Calculations on electron transport in glaserite-type Cr2K3NaO8 with r2SCAN with spin–orbit coupling (remark: The electrons are so heavy that they may hop rather than move in bands, which the calculation assumes) yield a thermopower S with 1e+18 carriers/cm³ at 900 K of -857 μV/K, a thermopower S with 1e+19 carriers/cm³ at 900 K of -659 μV/K, a thermopower S with 1e+20 carriers/cm³ at 900 K of -460 μV/K and a thermopower S with 1e+21 carriers/cm³ at 900 K of -262 μV/K.
With PBEsol with spin–orbit coupling, we obtain for ZrHg3 in Pm-3m a resistivity temperature coefficient α at 300 K of 0.34 % per K, a specific electrical resistance at 77 K of 10 micro-ohm cm, a resistivity of a 8 nm nanowire along the most favorable of the three axes at 300 K of 62 micro-ohm cm, a current-weighted average electron MFP ⟨ℓ⟩ at 300 K of 3.3 nm, a transport relaxation time τ_tr (Drude model, 300 K) of 6.2 fs and an electronic thermal conductivity κ_e at 300 K estimated using the Wiedemann-Franz law of 16 W/m-K.
With hybrid DFT (HSE06), we obtain for AgCuF6Ga in C2/c an ε_∞ of 2.28, a RI of 1.51, a birefringence δ of 0.055, a R (below E_g) of 0.041 and an electronic polarisability of 8.75 Å³ per formula unit.
With DFT (r2SCAN), we obtain for GaOPS3 in P1 (remark: signs depend on the cell's orientation) an ionic contribution to the clamped EO tensor element r52 of -1.47 pm/V, an ionic contribution to the clamped EO tensor element r41 of -0.66 pm/V, an ionic contribution to the clamped EO tensor element r63 of -0.61 pm/V, an ionic contribution to the clamped EO tensor element r22 of -0.37 pm/V, an ionic contribution to the clamped EO tensor element r51 of -0.44 pm/V and an ionic contribution to the clamped EO tensor element r23 of 0.34 pm/V.
With HSE06 with spin–orbit coupling, we obtain for holes in the valence band of Ba2CaO3 in P-3m1 a maximum power factor per unit relaxation time (PF/τ) at 300 K of 25 ×10¹⁰ W/(m K² s), a maximum power factor per unit relaxation time (PF/τ) at 600 K of 43 ×10¹⁰ W/(m K² s) and a maximum power factor per unit relaxation time (PF/τ) at 900 K of 48 ×10¹⁰ W/(m K² s).
Calculations on InS3Sb in Pnma with r2SCAN with spin–orbit coupling yield an intrinsic σ/τ along the a axis at 900 K of 0.00018 ×10¹⁸ per Ω m s, an intrinsic b-axis conductivity per unit relaxation time (σ_b/τ) at T = 900 K of 0.0011 ×10¹⁸ per Ω m s and an intrinsic c-axis conductivity per unit relaxation time (σ_c/τ) at T = 900 K of 0.00033 ×10¹⁸ per Ω m s.
With DFT (r2SCAN), we obtain for AlBa2NbO6 in Fm-3m a wavenumber of the highest-lying longitudinal polar phonon of 675 1/cm.
With DFT (r2SCAN), we obtain for BaGe(BO3)2 in R-3 an average self-force constant of Ba of 99 N/m, an average self-force constant of Ge of 430 N/m, an average self-force constant of B of 616 N/m and an average self-force constant of O of 346 N/m.
Calculations on tetragonal AlH4Na (at 300 K) with DFT (r2SCAN) yield a κ_lat of 2.9 W/m-K, a κ_L (isotopically pure) of 2.9 W/m-K, a lattice thermal conductivity κ_L for 100 nm grains of 2.6 W/m-K, a lattice contribution to the thermal diffusivity of 1.5 mm²/s, a C_V per unit volume of 1.89 MJ/(m³ K) and a C_v-weighted anharmonic phonon linewidth as % of frequency of 2.9.
Calculations on LiO6Sr3Ta in R-3c with DFT (r2SCAN) yield a position of the strongest infrared absorption band of 550 1/cm, an I_IR of the strongest band of 1802 km/mol, a sum of infrared (IR) band intensities of 9229 km/mol and a wavenumber of the highest-lying longitudinal polar phonon of 677 1/cm.
With DFT (r2SCAN), we obtain for Ba3MgNbO9Ta in P3m1 (at 600 K) a phonon thermal conductivity along the a axis of 2.9 W/m-K, a κ_L along b of 2.9 W/m-K and a lattice thermal conductivity along the c axis of 2.5 W/m-K.
With DFT (r2SCAN), we obtain for AlBCu2Se4 in I-4 (at 300 K) a κ_lat of 5.0 W/m-K, a κ_L (isotopically pure) of 5.1 W/m-K, a lattice thermal conductivity κ_L for 100 nm grains of 2.4 W/m-K, a lattice contribution to the thermal diffusivity of 2.6 mm²/s, a C_V per unit volume of 1.91 MJ/(m³ K) and a C_v-weighted anharmonic phonon linewidth as % of frequency of 1.9.
Calculations on holes in the valence band of perovskite H3MgNa with HSE06 with spin–orbit coupling yield a thermopower S with 1e+18 carriers/cm³ at 600 K of 640 μV/K, a thermopower S with 1e+19 carriers/cm³ at 600 K of 443 μV/K, a thermopower S with 1e+20 carriers/cm³ at 600 K of 257 μV/K and a thermopower S with 1e+21 carriers/cm³ at 600 K of 134 μV/K.
Calculations on Zr3Al3C5 in P63/mmc with DFT (r2SCAN) yield a rate of change of the top mode's frequency with pressure of 4.6 cm-1/GPa, a γ_i of the highest-frequency mode of 1.20, a min. Grüneisen γ (modes ≥ 50 cm-1) of 1.07 and an elastic bulk modulus of 205 GPa. Experimentally, Zr3Al3C5 (P63/mmc) has a bulk modulus of 202 GPa (ceramic).
Calculations on Ca2CuP3Zn2 in P63/mmc with DFT (r2SCAN) yield a rate of change of the top mode's frequency with pressure of 5.0 cm-1/GPa, a γ_i of the highest-frequency mode of 1.17, a min. Grüneisen γ (modes ≥ 50 cm-1) of 0.56 and an elastic bulk modulus of 76 GPa.
Calculations on NbO4Sc in Pnc2 with DFT (r2SCAN) yield a largest longitudinal component of the piezoelectric stress tensor in any direction of 2.46 C m⁻², a piezoelectric coefficient d_33 maximized over crystal orientation of 15.2 pC/N, a maximum shear piezoelectric response d_shear of 35.8 pC/N, a hydrostatic d coefficient magnitude of 5.9 pC/N, a largest longitudinal open-circuit electric field per unit uniaxial stress of 57.9 mV m/N and a largest squared electromechanical coupling coefficient for thickness vibration of 9.7 %.